DFT results

Within transition-state theory on r2SCAN+rVV10, the reaction Ge-H* + SiH2Cl2 → Ge-Cl* + SiH3Cl (ligand's swap with surface hydrogen) on H-terminated Ge(100)-(2×1) with one H per dimer atom (surface supercell of 1.28 nm²) (remark: not checked against measurements) is found to have a lg(r/s⁻¹) per free surface site, gas → TS, 1 Torr, 100 °C of -13.4, a lg(r/s⁻¹) per free surface site, gas → TS, 1 Torr, 200 °C of -10.2, a lg(r/s⁻¹) per free surface site, gas → TS, 1 Torr, 300 °C of -8.1, a lg(r/s⁻¹) per free surface site, gas → TS, 1 Torr, 400 °C of -6.6, a common logarithm of the rate constant in s⁻¹ for the adsorbed reactant to cross the barrier at 100 °C of -5.6 and a common logarithm of the rate constant in s⁻¹ for the adsorbed reactant to cross the barrier at 200 °C of -1.8.

Within transition-state theory on r2SCAN+rVV10, the reaction O-Ge(OEt)3* + H2O → O-Ge(OH)(OEt)2* + EtOH (co-reactant's ligand exchange; following O-H* + Ge(OEt)4 → O-Ge(OEt)3* + EtOH; the grafted Ge is bonded to one O of the surface) on α-cristobalite SiO$_2$(101) with a single-silanol surface concentration of 4.9 × 10¹⁴ cm⁻² (simulation cell of area 1.63 nm²) (remark: this method missed its lab check on barriers; a higher saddle may lie on the way; the products lie above the transition state) is found to have a log_10 r for barrier crossing from the gas phase (r in s⁻¹ per unoccupied site, p = 1 Torr, T = 100 °C) of 0.6, a log_10 r for barrier crossing from the gas phase (r in s⁻¹ per unoccupied site, p = 1 Torr, T = 200 °C) of 0.6, a log_10 r for barrier crossing from the gas phase (r in s⁻¹ per unoccupied site, p = 1 Torr, T = 300 °C) of 0.6, a log_10 r for barrier crossing from the gas phase (r in s⁻¹ per unoccupied site, p = 1 Torr, T = 400 °C) of 0.6, a lg(k/s⁻¹) for passage over the barrier from the adsorbed state at 100 °C of 2.3 and a lg(k/s⁻¹) for passage over the barrier from the adsorbed state at 200 °C of 4.3.

The reaction Si2H6(g) → Si2H5* + H* (dissociative adsorption) at two top atoms that face each other across a trough (bare Si and bare Si) on Si(110) with H termination away from the reaction site (surface supercell of 1.25 nm²) was studied in transition-state theory on rev-vdW-DF2//r2SCAN+rVV10 (remark: r2SCAN+rVV10 missed its lab check on barriers; a barrierless path may exist), where its lg(r/s⁻¹) per free surface site, gas → TS, 1 Torr, 400 °C equals 4.2, its lg(r/s⁻¹) per free surface site, gas → TS, 1 Torr, 600 °C equals 3.9, its lg(r/s⁻¹) per free surface site, gas → TS, 1 Torr, 800 °C equals 3.8 and its lg(r/s⁻¹) per free surface site, gas → TS, 1 Torr, 1000 °C equals 3.7.